First-principles data

| Formula | Space group | System | Method | Computed smallest direct gap [eV] |
|---|---|---|---|---|
| Cu2ScAlO4 | C2/m | uniaxial strain ε = +1% along [010] | GGA-PBEsol | 2.044 |
| LiNbSe3 | R3c | - | GGA-PBE | 0.520 |